| formula | space group | theory | computed band gap [eV] |
|---|---|---|---|
| La5Cu | P4/mmm | DFT-HSE06 | 0.0 |